| formula | system | functional | remark | VBM depth below vacuum [eV] |
|---|---|---|---|---|
| BiAsSe₃ | atomically thin sheet | HISS+SOC | doubtful | 6.16 |